At the HSE06 hybrid DFT level, C₄H₆DyFO₆ (space group C2/m) (remark: 4f levels left out) shows a calculated electronic band gap of a single layer of 6.59 eV.

At the r2SCAN+rVV10 with HSE06 band edges level, Cd vacancy in MgCdTe2 (space group Pmn21) shows a zero-phonon energy for electron capture at a centre of charge -1 of 1.22 eV, a structural relaxation energy after a defect of charge -1 captures an electron of 0.33 eV, a ⟨ħω⟩ (e⁻ capture, initial q = -1) of 24 meV, a HR factor S, lower limit (e⁻ capture, charge state -1) of 13.7, a classical CC-diagram barrier to nonradiative electron trapping by a defect of charge -1 of 0.60 eV and a peak emission energy E_em for electron capture at charge -1 (if radiative) of 0.89 eV.

At the HSE06 hybrid DFT level, V_O in Y₄Zr₃O₁₂ (space group P1̄) (2i site at (0.17, 0.43, 0.57)) (remark: further charges may be stable) shows a trap level E_t − E_v (+2/+1) of 3.91 eV, a trap depth E_c − E_t (+2/+1) of 1.91 eV, a trap level E_t − E_v (+1/0) of 4.20 eV, a donor ionization energy (+1/0) of 1.62 eV, a trap level E_t − E_v (0/-2) of 5.18 eV and a trap depth E_c − E_t (0/-2) of 0.65 eV.

At the r2SCAN meta-GGA level, the (010) surface plane of Nd₃Pt₇Sb₄ (space group C2/m) (Nd₃Pt₇Sb₄-terminated, with Nd₃Pt₇Sb₄ beneath) shows a γ_surf of 1.10 J/m².

According to r2SCAN meta-GGA, the (001) surface plane of AgAl(SO₄)₂ (space group C2/m) (terminated by half a layer of Ag, with O beneath) has an energy of the lowest unoccupied surface state below the CBM of 0.99 eV and an isotropic surface stress f (tensile positive) of -0.2 N/m.

At the PBE0 level, F on O's site next to a vacancy of Al in α-Al2O3 (space group R-3c) shows an acceptor ionization energy (0/-1) of 1.93 eV and a trap level E_t − E_v (-1/-2) of 2.15 eV.

At the r2SCAN meta-GGA level, the (0001) surface of K3YV2O8 (space group P-3m1) (ending in half a plane of K over O) shows a γ_surf of 0.40 J/m².

According to DD-RSH-CAM, S_O in ordered Hf₀.₅Zr₀.₅O₂ (space group P2₁) (2a position with (x, y, z) = (0.43, 0.14, 0.37)) (remark: further charges may be stable) has a free-to-bound emission linewidth at room temperature (hole capture in charge state -1) of 0.56 eV.

At the HSE06 hybrid DFT level, a nearest-neighbor Sn_Ge–P_Si pair in zinc-blende Si₀.₅Ge₀.₅ (atomically ordered alloy) (remark: P_Si–Sn_Ge(+1) can rearrange into a lower defect; shallow levels aren't counted) shows an equilibrium charge state over the whole gap of 1 e.

According to r2SCAN meta-GGA, the (001) surface of Pd5InP (space group P4/mmm) (ending in 2 Pd over P and, on the other side, ending in PdIn over 2 Pd) has a mean surface energy γ of 1.43 J/m² and an average isotropic surface stress (positive = tensile) of 2.1 N/m.

At the r2SCAN meta-GGA level, the (001) surface plane of Mn₃Sn₂ (space group Pnma) (Sn-terminated, with Mn beneath) shows a γ_surf of 0.95 J/m².

According to HSE06 hybrid DFT, the (010) surface plane of olivine-type NaHoGeO₄ (terminated by half a layer of Na, with O beneath, from the bulk band edges) (remark: 4f levels left out) has an EA of 1.82 eV.